Calculated properties

Fe2P-type Pt2Ge by HSE06 => ΔH_f -0.54 eV per atom
Sr2PtIn6 (P-3m1) by r2SCAN => ΔH_f -0.53 eV per atom
scandium aluminum nitride Sc6AlN7 (No. 71) by optB88-vdW (remark: doubtful: it includes the strain energy of another functional's geometry) => ΔH_f -2.04 eV per atom
copper indium titanium selenide Cu3InTiSe4 (No. 215) by LDA => ΔH_f -0.30 eV per atom
LaZn2In (Pmma) by r2SCAN+SOC => ΔH_f -0.45 eV per atom
Rb2NbO3F (No. 107) by PBEsol => ΔH_f -2.60 eV per atom
ordered CrSeCl0.5I0.5 (No. 25) by HSE06 (remark: doubtful: it includes the strain energy of another functional's geometry) => ΔH_f -0.95 eV per atom
Fe3Co5Pd2 (P3m1) by r2SCAN => ΔH_f 0.09 eV per atom
ordered Sn0.6Si0.1Ge0.3 (No. 44) by r2SCAN => ΔH_f 0.10 eV per atom
Cu-Sn compound Cu10Sn3 (No. 176) by PBEsol => ΔH_f -0.01 eV per atom
LiAl4InS4Se4 (No. 111) by PBEsol => ΔH_f -0.92 eV per atom
calcium indium telluride CaIn2Te4 (No. 97) by HSE06 => ΔH_f -0.77 eV per atom
spinel Sc2ZnO4 by PBEsol => ΔH_f -2.98 eV per atom
ordered CsZn0.75Cd0.25As (No. 121) by HSE06 => ΔH_f -0.48 eV per atom
BiSeO3Cl (P212121) by mBEEF (remark: doubtful: it includes the strain energy of another functional's geometry) => ΔH_f -1.14 eV per atom
Cu-Sn compound CuSn2 (No. 62) by LDA => ΔH_f 0.07 eV per atom
rubidium magnesium iridium chloride RbMgIrCl6 (No. 149) by PBEsol => ΔH_f -1.36 eV per atom
ordered GeS0.25Se0.75 (No. 11), ultrathin sheet, 1-layer by HSE06 (remark: doubtful: it includes the strain energy of another functional's geometry) => ΔH_f -0.15 eV per atom
Ba2YOsO6 (Fm-3m) by r2SCAN (remark: not the ground state) => ΔH_f -2.77 eV per atom
titanium lead oxide Ti6Pb2O (No. 164) by r2SCAN => ΔH_f -0.78 eV per atom
Zr-Rh-Au compound Zr2Rh2Au (No. 127) by HSE06 (remark: doubtful: it includes the strain energy of another functional's geometry) => ΔH_f -0.87 eV per atom
molybdenum cobalt silicide Mo2Co3Si4 (No. 44) by BEEF-vdW (remark: doubtful: it includes the strain energy of another functional's geometry) => ΔH_f -0.27 eV per atom
Pt-Ag compound PtAg3 (No. 139) by WC (remark: doubtful: it includes the strain energy of another functional's geometry) => ΔH_f 0.03 eV per atom
mercury zinc sulfide HgZn2S3 (No. 44) by HSE06 => ΔH_f -0.69 eV per atom